Calculated properties

## Cu3SbTe4 [I-42m]
DFT (LDA) results
formation energy from the elements: -0.01 eV/atom